r2SCAN+U, quasi-harmonic to first order gives FeSbO4 (Cmmm) a c-axis thermal expansion coefficient at 300 K (r2SCAN+U) of 4.2 ×10⁻⁶ K⁻¹.

r2SCAN+U, quasi-harmonic to first order gives MgMnF4 (Cmmm) a c-axis thermal expansion coefficient at 300 K (r2SCAN+U) of 14.2 ×10⁻⁶ K⁻¹.